Calculated properties

compound & space group & functional & result \\
\hline
monoclinic Ag3 Br2 F6 Re1 & C2/m, no. 12 & r2SCAN & per-atom electron population of the occupied F(2p) states 5.5; F 2p-band center vs. VBM (occupied states) -5.44 eV \\
orthorhombic Ge1 Se5 Sr2 Y1 & Cmc2$_{1}$, no. 36 & r2SCAN+rVV10 & minimum germanium–selenium bond distance d$_{min}$ 2.38 angstrom; minimum yttrium–selenium bond distance d$_{min}$ 2.74 angstrom; minimum strontium–selenium bond distance d$_{min}$ 3.13 angstrom \\